Computed values

| formula | system | method | remark | result |
|---|---|---|---|---|
| gas-phase conversion of WOCl₃F to WOCl₂F₂ via protonolysis by HF with release of HCl | - | transition-state theory with Eckart tunneling on PBE0-D3(BJ)//ωB97X-D3(BJ) | the same calculation in ωB97M-V missed its lab check on rates | log10 of the rate constant in cm³ molecule⁻¹ s⁻¹ (100 °C, high-pressure limit) -16.9; log10 of the rate constant in cm³ molecule⁻¹ s⁻¹ (200 °C, high-pressure limit) -16.1; log10 of the rate constant in cm³ molecule⁻¹ s⁻¹ (300 °C, high-pressure limit) -15.6; log10 of the rate constant in cm³ molecule⁻¹ s⁻¹ (400 °C, high-pressure limit) -15.2 |
| the aqueous cleavage of the Si-C bond of Si(OH)3-C2H5 (a cluster model of a low-k film, as made or after a plasma) by acid hydrolysis with H3O⁺ | 3 further explicit waters, etchant at 1 mol/L, an alternative to the lowest path found, direct path with no adduct | ωB97M-V/SMD//B3LYP-D4 | this method missed its lab check; probably too high, as the hydronium must stay beside the bond | Gibbs energy barrier at 25 °C (largest rise from the reactants or any minimum reached first) 184.2 kJ/mol |
| the reaction Ti(cyclo[CCHCHCHCH])(CH3)2(Cp)* → Ti(CH3)2(Cp)* + cyclo[CCHCHCHCH]* on Si/Ti-terminated Ti5Si3(0001) | - | harmonic transition-state theory on RPBE//rev-vdW-DF2 | the program warned about an electronic state; an adsorbate's ring lies on the surface, and has nearly left its metal | log10 of the forward rate constant in s⁻¹ (200 °C) 1.1; log10 of the forward rate constant in s⁻¹ (300 °C) 3.2; log10 of the forward rate constant in s⁻¹ (400 °C) 4.7 |
| solid Rh4F20 | molecular crystal, space group P21/c, 2 formula units per primitive cell | r²SCAN+rVV10//rev-vdW-DF2 | the same calculation in rev-vdW-DF2 missed its lab check on differences between like compounds; melting and decomposition are ignored; the crystal's vibrations may need more k-points; a free molecule has an imaginary mode; a free molecule's electronic state is unsure | log10 of the vapor pressure in Pa (150 °C) -0.7 |